Simulation summary

LaGaO<sub>3</sub> (Pm-3m) | HSE06 hybrid DFT (remark: doubtful) | hole mass (harmonic mean over directions): 0.919 m_e
Zn2HfZrN4 (P2/m) | r2SCAN meta-GGA | static permittivity: 91